First-principles data

rutile TiO2 in P4_2/mnm, No. 136, Ir incorporated on the Ti sublattice by HSE06 → PL FWHM (300 K, hole capture, initial charge -1) 0.57 eV
chalcopyrite AgAlS2 in I-42d, No. 122, P incorporated on the S sublattice by r²SCAN with HSE06 band edges → FWHM at 300 K of the luminescence from electron capture by a centre of charge 0 0.28 eV
CuInW2O8 in C2/c, No. 15, F incorporated on the O sublattice, on the 8f position with (x, y, z) = (0.13, 0.32, 0.1) by r²SCAN with HSE06 band edges → PL FWHM (300 K, hole capture, initial charge 0) 0.40 eV
Cd2ZnSe3 in Imm2, No. 44, Se antisite on the Zn site by r²SCAN+rVV10 with HSE06 band edges (remark: further charges may be stable) → FWHM at 300 K of the luminescence from electron capture by a centre of charge +1 0.41 eV
Ba2BiSbO6 in C2/m, O vacancy, site 4i at 0.27 0 0.21 by r²SCAN with HSE06 band edges → FWHM at 300 K of the luminescence from electron capture by a centre of charge +1 0.56 eV
GaAlP2 in P-4m2, Ni on Ga's site by r²SCAN with HSE06 band edges → FWHM at 300 K of the luminescence from electron capture by a centre of charge 0 0.30 eV
Ti3W(PO4)6 in R3, No. 146, N incorporated on the O sublattice, 9b (0.18, 0.72, 0.83) by r²SCAN with HSE06 band edges → PL FWHM (300 K, hole capture, initial charge -1) 0.74 eV
Ti3O3N2 in Cm, No. 8, interstitial N by r²SCAN with HSE06 band edges → PL FWHM (300 K, hole capture, initial charge -1) 0.60 eV
Li2CN2 in I4/mmm, No. 139, P incorporated on the N sublattice by r²SCAN with HSE06 band edges → FWHM at 300 K of the luminescence from electron capture by a centre of charge +1 0.65 eV
BaGa4O7 in Pmn2_1, No. 31, interstitial O by r²SCAN with HSE06 band edges (remark: further charges may be stable) → FWHM at 300 K of the luminescence from electron capture by a centre of charge -1 0.76 eV
Ba2Zr7O16 in R-3, No. 148, Mn incorporated on the Zr sublattice, 3a site at (0, 0, 0) by r²SCAN with HSE06 band edges → PL FWHM (300 K, hole capture, initial charge -1) 0.71 eV
cristobalite-type BAsO4, Fe incorporated on the As sublattice by r²SCAN with HSE06 band edges (remark: further charges may be stable) → FWHM at 300 K of the luminescence from electron capture by a centre of charge 0 0.79 eV
ordered CdSn0.5Ge0.5P2 in I-4, No. 82, vacant Sn site by r²SCAN with HSE06 band edges (remark: further charges may be stable) → FWHM at 300 K of the luminescence from electron capture by a centre of charge +2 0.38 eV
ordered Hg0.125Cd0.875Te in F-43m, No. 216, Te antisite on the Hg site by HSE06 (remark: further charges may be stable) → FWHM at 300 K of the luminescence from electron capture by a centre of charge +1 0.34 eV
cubic Y2O3, Al in an interstitial position by HSE06 → PL FWHM (300 K, hole capture, initial charge +2) 0.64 eV
corundum-type Mg4Ta2O9 in P-3c1, W on Ta's site by HSE06 (remark: further charges may be stable) → PL FWHM (300 K, hole capture, initial charge 0) 0.79 eV